Calculated properties

* IrAl in Pm-3m, interstitial Ar (Arᵢ) diffusion: RPBE on rescaled r²SCAN geometries (remark: not checked against measurements; the real crystal is probably full of vacancies, unlike this ideal one; the small cell strains the interstitial, raising its energy; the small cell strains the saddle, raising its energy) migration energy for three-dimensional diffusion excluding zero-point energy 0.31 eV, 3D diffusion barrier with r2SCAN zero-point correction 0.30 eV
* gas-phase dissociative ionization e⁻ + GaMe(NEt2) → Ga(NEt2)⁺ + CH3 + 2 e⁻: CCSD(T)//ωB97X-D3(BJ) (remark: not checked against measurements) thermochemical reaction threshold ΔE(0 K) 8.44 eV
* Ti₂AlN in P6₃/mmc, Li interstitial (Liᵢ): DFT (r2SCAN) (remark: not checked against measurements) E_sol(Li) vs. bulk Li 1.95 eV
* gallium mononitride, Cd-Mn pair (Cd_Ga–Mn_Ga), charge -1, spin 2, about Cs symmetry, nucleus: Ga with 4 N at 1.91 to 1.95 Å, 3.21 Å from the atom with the most spin, mean of 2 alike: DD-PBE0 on HSE06 geometries C_Q(⁶⁹Ga) -11.5 MHz, spin density integrated over the atom's Voronoi cell 0.007 electrons
* the reaction HfH(NH2)Cl2* → HfHCl2* + NH2* on Hf/N-terminated HfN(100): harmonic transition-state theory on r²SCAN+rVV10//rev-vdW-DF2 (remark: the same calculation in rev-vdW-DF2 missed its lab check on barriers) 200 °C forward rate constant, log10(k/s⁻¹) -4.3, 300 °C forward rate constant, log10(k/s⁻¹) -1.3, 400 °C forward rate constant, log10(k/s⁻¹) 0.8, log10 k_b (s⁻¹ per site, unit coverages) at 300 °C 9.2
* Si(100)-2×1 with the dangling bond of every dimer atom saturated by one I, etch step (*Si)2(*SiI)SiI + HCl(g) → (*Si)2SiICl + *SiHI (HCl breaking the Si-Si dimer bond), 1.18 nm² supercell: transition-state theory on r²SCAN+rVV10 (remark: this method missed its lab check on barriers; includes the strain of a crowded layer) log10(r/s⁻¹) for barrier crossing per vacant site from the gas at 1 Torr and 25 °C -37.9, log10(r/s⁻¹) for barrier crossing per vacant site from the gas at 1 Torr and 250 °C -20.5, log10(r/s⁻¹) for barrier crossing per vacant site from the gas at 1 Torr and 600 °C -11.2, log10 of the rate constant in s⁻¹ for reaction from the adsorbed state at 25 °C -32.3, log10 of the rate constant in s⁻¹ for reaction from the adsorbed state at 250 °C -13.7
* H2 adsorbed on Ru(10-15) precovered with 2.4 acac per nm², 1.69 nm² cell, acac: acetylacetonate: RPBE//rev-vdW-DF2 (remark: the same calculation in rev-vdW-DF2 missed its lab check on clean surfaces; it may split as it lands; the clean surface's cell may differ in width) E_ads − E_ads(clean surface), positive if weaker 0.32 eV
* amorphous In-Zn oxide (In:Zn = 2:1), In atom (bonded to 5 O at 2.05 to 2.28 Å), defect-free, quenched sample 3: LAK on r²SCAN geometries (remark: such values missed their lab check, which had only other elements; a learned potential made the glass) C_Q (e²qQ/h) of ¹¹⁵In -182 MHz
* magnesium monoxide, F-Ti pair (F_O–Ti_Mg), charge +1, spin 1, about C4v symmetry, nucleus: O with 6 Mg at 2.09 to 2.10 Å, 4.69 Å from the atom with the most spin, mean of 4 alike: PBEsol on HSE06 geometries ¹⁷O isotropic hyperfine coupling constant -0.67 MHz, axial component of the ¹⁷O hyperfine tensor, (A∥ − A_iso)/2 -0.15 MHz, ¹⁷O quadrupolar coupling constant C_Q -0.02 MHz, spin density integrated over the atom's Voronoi cell 0.001 electrons
* gaseous Dy2C20Cl2H20 in the saturated vapor over solid Dy(C5H5)2Cl, chain structure, space group P212121, 4 formula units per primitive cell: rev-vdW-DF2 (remark: this method missed its lab check on differences between like compounds; melting and decomposition are ignored; this method overstates metal-organics' vapor pressures, on average over tenfold; a very soft mode may overstate the entropy and pressure; this functional's sublimation energies depend on the pseudopotentials) mole fraction at the temperature giving a vapor pressure of 1 Torr 1
* amorphous Hf2Si2O5N2, one Ar atom, at one cell's bottleneck, in a ring of 4 Hf, 1 Si and 5 O atoms, centred 1.85 Å from the nearest atom of the undisturbed glass, closest contact Ar to Hf 2.42 Å: r²SCAN on r²SCAN+rVV10 geometries (remark: not checked against measurements; a learned potential made the glass; bonds of the glass change) percolation barrier for permeation through the glass, measured from the free gas 4.69 eV, diffusion barrier (highest point on the lowest-barrier path through the glass, relative to the lowest-energy site) 3.51 eV
* amorphous In-Ga-Zn oxide (In:Ga:Zn = 1:1:2), O atom (bonded to 2 In and 2 Zn; 3.22 Å from the defect) at an O vacancy (charge +2; the missing O was bonded to 2 In and 2 Zn; nearest metals Zn at 2.3 Å, In at 2.3 Å, In at 2.3 Å, Zn at 2.8 Å and Zn at 3.2 Å): DFT (r2SCAN) (remark: not checked against measurements; a learned potential made the glass; without the cell's charged background, about 0.2 eV higher per unit of positive charge; with the core hole its sign may differ) initial-state O 1s binding energy relative to the average for oxygen in the defect-free film 0.30 eV, initial-state contribution to the O 1s binding energy shift, referenced to the same atom with no defect present 0.30 eV
* amorphous Ga2O3, O atom (bonded to 3 Ga at 1.84 to 2.14 Å), defect-free, quenched sample 8: r²SCAN with semicore states (remark: such values missed their lab check; a learned potential made the glass) ¹⁷O quadrupolar coupling constant C_Q 4.79 MHz
* PH₃ on 4H-SiC(000-1) terminated by one H atom per surface C atom, molecular adsorption, coverage 1.02 nm⁻²: ωB97M-V//r²SCAN+rVV10 (remark: not checked against measurements) ΔE_ads (negative means binding) -0.19 eV
* ligand dissociation over Al-terminated NiAl(100) (*Ni(CH₃C(O)CHC(CH₂)O) → *Ni + *CH₃C(O)CHC(CH₂)O): rev-vdW-DF2 breaking Ni-C bond distance at the TS 3.15 Å, ν_imag of the transition state (magnitude, slab frozen) 75 cm^-1, q_ads(TS), net Bader charge -4.34 e, ZPE difference between transition state and initial state 0.00 eV
* monolayer GeTe in the SnS structure, in a form that is relaxed from a start with the two planes slid opposite ways, and the metals close together between the chalcogens, on the polar form's lattice: r²SCAN+rVV10 (remark: not checked against measurements; the gap closes, so it's sensitive to the k-mesh) energy relative to the polar phase 2.41 meV per 4-atom cell
* hydrogen ingress at the (100) face of molybdenum, adsorbed hydrogen at 10.1 atoms/nm² (8 per cell), the least strongly bound atom going from its preferred site ≤2.15 Å deep on to the preferred site 2.15–4.3 Å deep, co-adsorbates left on the surface, classical hopping without tunneling: r²SCAN+rVV10 + harmonic transition-state theory on rescaled rev-vdW-DF2 geometries and vibrations (remark: not checked against measurements) log₁₀(k/s⁻¹) at 200 °C 8.6, log₁₀(k/s⁻¹) at 300 °C 9.4, log₁₀(k/s⁻¹) at 400 °C 10.0
* polar orthorhombic (Pca21) HfO₂ with Al on 12.5% of the cation sites and compensating vacancies on 3.12% of the O sites, (001) film with ε_xx = ε_yy = 0% in the film plane, one Hf₂₈Al₄O₆₂ SQS supercell, homogeneous reversal, former spacer layers carrying the polarization afterwards and former polar layers acting as spacers: DFT (LDA) (remark: not checked against measurements; a more distorted form of the stress-free polar phase is lower) energy barrier to polarisation reversal, ΔE_b 15.6 meV per formula unit, E_reversed − E_initial (dopants fixed in place) -24.9 meV per formula unit, spontaneous polarisation along c, taken as half the switched charge 33.7 μC cm⁻²
* monoclinic ZrO2 in P21/c, Ba on Zr's site, net spin 1 μB at charge +1 and 0 μB at charge 0: HISS (remark: the same atoms are lower as another defect; this method missed its lab check) transition level ε(0/+1) measured from the VBM 1.21 eV, transition level ε(0/+1) measured down from the CBM 4.93 eV
* 2H-MoTe2 in P63/mmc, Cd on Mo's site: r²SCAN+rVV10 with HSE06 band edges (remark: not converged with the cell's size; a charge may not be stable) transition level ε(+1/+2) measured from the VBM 0.11 eV, transition level ε(+1/+2) measured down from the CBM 1.07 eV
* bare In₀.₅Ga₀.₅As(110) surface, Mo atom (bonded to 2 O and 2 Cl, and to As of the surface) of intact adsorbed MoO2Cl2, at a coverage of 0.69/nm²: r²SCAN on r²SCAN+rVV10 geometries (remark: the alloy is an ordered stand-in) Mo Bader charge (ground state) 2.28 e
* diamond (carbon), Mg-S pair (Mg_C–S_C), charge -1, spin 1/2, about Cs symmetry, nucleus: C with 3 C at 1.50 to 1.52 Å and 1 S at 1.84 Å, 1.84 Å from the atom with the most spin: DD-PBE0 on HSE06 geometries (remark: this charge is never the stable one; probably depends on the cell's size) ¹³C isotropic hyperfine parameter a_iso 175 MHz, dipolar ¹³C hyperfine coupling constant T (A∥ = a_iso + 2T) 16.4 MHz, spin density integrated over the atom's Voronoi cell 0.153 electrons
* monoclinic hafnium(IV) oxide, W interstitial (Wᵢ), spin magnetic moments of 1 and 0 μB in charge states +1 and 0, respectively: HISS + one-dimensional multiphonon theory with HSE06 coupling (remark: the spin is unsure; other routes probably dominate; such values missed their lab check badly, and real capture can be far faster) σ_n(T = 300 K) for direct multiphonon capture of an electron at a defect of charge +1 5.6e-15 cm²
* ordered Hf₀.₅Zr₀.₅O₂ in Pc, O-site S (S_O), polar orthorhombic phase, Hf and Zr in alternate (001) planes, charge +3, spin 1/2, on the O site with 2 Hf and 1 Zr at a mean 2.11 Å, about C1 symmetry, nucleus: Hf with 7 O at 2.06 to 2.35 Å and 1 S at 2.97 Å, 2.97 Å from the atom with the most spin: hybrid DFT (HSE06) (remark: this charge is never the stable one) spin density integrated over the atom's Voronoi cell 0.001 electrons